First-principles data

With r2SCAN + SOC, we obtain for PdBi (space group Cmc2_1) (after r2SCAN structural relaxation, unit cell with b < a < c) a product ρλ of resistivity and mean free path (constant mean free path, along a) of 14.7 ×10⁻¹⁶ Ω m², a product ρλ of resistivity and mean free path (constant mean free path, along b) of 14.7 ×10⁻¹⁶ Ω m², a product ρλ of resistivity and mean free path (constant mean free path, along c) of 18.6 ×10⁻¹⁶ Ω m² and a product ρλ of resistivity and mean free path (constant mean free path, from the conductivity's mean over directions) of 15.8 ×10⁻¹⁶ Ω m². Calculations on the reaction Si-O + HCl → Si-Cl + H-O of one molecule with one Si-O bond in glassy phosphosilicate network of composition Si32P4O74 with 0.125 P atoms per Si (one bond chosen for product stability, 1.63 Å long, coordination 4 O at the attacked Si and 2 Si at the leaving O, angle at that O 137°) with r2SCAN+rVV10 (remark: this method missed its lab check on reaction energies; the glass is a bond-switching model) yield a reaction energy (from the free gas and the empty glass, negative if favourable) of -0.27 eV. Calculations on single Sn atom on free-standing monolayer 1H-TaS2 with a single Ta vacancy (adsorption configuration, supercell of 47 atoms excluding the adatom) with rev-vdW-DF2 yield a work function (on the atom's side) of 5.72 eV. With DD-PBE0 on HSE06 geometries, we obtain for an interstitial Ni atom in 4H-SiC (4H polytype, charge +1, spin 1/2, about Cs symmetry, nucleus: Si with 4 C at 1.85 to 1.89 Å, 3.74 Å from the atom with the most spin) a net spin on the atom (in its Voronoi cell) of 0.004 electrons.